With r²SCAN, we obtain for Lu₃MnPd₄ (Im-3m) a net magnetic moment of 0.00 μB/atom.
Calculations on S₄SbSn₂Tl (Cm) with r²SCAN yield a net magnetic moment of 0.00 μB/atom.
With LDA, we obtain for Rb2KTaOS3 (Cm) a net magnetic moment of 0.00 μB/atom.
Calculations on Tm₂Zn₁₇ (R-3m) with r²SCAN (remark: 4f moments left out) yield a net magnetic moment of 0.00 μB/atom.
Calculations on LaScS3 (Pnma) with r²SCAN+rVV10 yield a net magnetic moment of 0.00 μB/atom.
Calculations on AsRhS (Pca2₁) with r²SCAN+rVV10 yield a net magnetic moment of 0.00 μB/atom.
Calculations on CsMgSb (P4/nmm) with r²SCAN+rVV10 yield a net magnetic moment of 0.00 μB/atom.
With r²SCAN, we obtain for SbBO3 (P21/c) a net magnetic moment of 0.00 μB/atom.